{"formula": "Rb3Ag(PO4)2", "sg": "P-1, no. 2", "xc": "r²SCAN", "valence-band separation E_v1 − E_v2 [eV]": 0.11}
{"formula": "Al2Se2BrCl", "sg": "Cm, no. 8", "xc": "r2SCAN+rVV10", "valence-band separation E_v1 − E_v2 [eV]": 0.00}
{"formula": "CsTlHgBr4", "sg": "P21/m", "xc": "r2SCAN+rVV10", "valence-band separation E_v1 − E_v2 [eV]": 0.00}
{"formula": "Sr2AuBi", "sg": "Fm-3m", "xc": "r2SCAN+rVV10", "valence-band separation E_v1 − E_v2 [eV]": 1.00}
{"formula": "CaBiO3", "sg": "R3, no. 146", "xc": "r²SCAN", "valence-band separation E_v1 − E_v2 [eV]": 0.86}
{"formula": "Sr5Bi3H", "sg": "I4/mcm, no. 140", "xc": "r2SCAN+rVV10", "valence-band separation E_v1 − E_v2 [eV]": 0.00}
{"formula": "ZnScInO4", "sg": "Imma", "xc": "r²SCAN", "valence-band separation E_v1 − E_v2 [eV]": 0.00}
{"formula": "C8H2Cl5N", "sg": "P21/m, no. 11", "xc": "r2SCAN+rVV10", "valence-band separation E_v1 − E_v2 [eV]": 0.41}